DFT results

DFT (LDA) run on hexagonal Au5Zn (space group P-62m, hexagonal) finished: E_f = -0.08 eV atom⁻¹
DFT (LDA) run on trigonal ZrW2O8 (space group P-3m1, trigonal) (remark: doubtful: it includes the strain energy of another functional's geometry) finished: E_f = -2.78 eV atom⁻¹
DFT-PBEsol run on tetragonal Ti5Se4 (space group I4/m, tetragonal) finished: E_f = -1.14 eV atom⁻¹
DFT-HSE06 run on Ag2Cu7 (space group Immm) finished: E_f = 0.05 eV atom⁻¹
DFT-HSE06 run on NaCl-type CeS finished: calculated band gap = 0.00 eV [measured: band gap = 0 eV (cubic, metallic, no gap)]
DFT-PBEsol run on tetragonal Rb2SCl4 (space group I4/mmm, tetragonal) finished: volume = 31.4 Å³ per atom
DFT-PBEsol run on rhombohedral BaPdMnGa (space group R3m, rhombohedral) finished: volume = 23.5 Å³ per atom
DFT-HSE06 run on hexagonal Nb2AlN (space group P63/mmc, hexagonal), -2.4% biaxial strain in the (10-10) plane finished: DOS within ~0.2 eV of EF = 0.198 states/eV per atom, strain energy per atom = 18.64 meV per atom, average in-plane stress (σxx + σyy)/2 (tensile > 0) = -9.023 GPa
PBEsol+DMFT run on Pb2V3O8 (space group C2/m), on the lattice of Pb2Ti3O8 finished: largest local d moment surviving at long times in the paramagnet = 0.988 μB, maximum short-time (τ = 0) d-shell moment = 1.569 μB
WC run on triclinic Ni5S (space group P-1, triclinic), on the lattice of Pd5S (remark: doubtful: the cells may differ in a second way, such as a distortion that only some of them made, so their differences needn't come from the stated change) finished: DOS within ~0.2 eV of EF = 1.870 states/eV per atom, spin polarization P close to the Fermi level = -54.86 %, maximum spin magnetic moment on a single atom = 0.553 μB
HSE06+D3(BJ) run on C10H6As4Te4 (space group Fmmm) (remark: doubtful) finished: average electron effective mass = 0.41 m_0
DFT-PBEsol run on ScHf4Fe5 (space group P4/mmm) finished: volume = 14.7 Å³ per atom
HISS run on monoclinic Sn2MnSe3S3 (space group Cm, monoclinic), +1% biaxial strain in the (001) plane finished: calculated band gap = 0.20 eV
DFT-PBEsol run on BaAg4Sn (space group F-43m) finished: G_VRH = 26.00 GPa, isotropic Young's modulus in the Voigt–Reuss–Hill (VRH) scheme = 69.57 GPa, C11 = 96.26 GPa, C12 = 59.17 GPa, C44 = 32.60 GPa, Voigt-Reuss-Hill Poisson ratio ν_VRH = 0.338
AM05 run on Na2AgAuTe2 (space group P-6m2) finished: DOS within ~0.4 eV of EF = 0.041 states/eV per atom
DFT-r2SCAN run on tetragonal Ba3Tl2O6 (space group I4/mmm, tetragonal) finished: power reflection coefficient at 589 nm = 16.43 %, refractive index at a wavelength of 589 nm = 2.241, extinction coefficient at 589 nm = 0.472, refractive index at a wavelength of 193 nm = 2.022, extinction coefficient at 193 nm = 0.980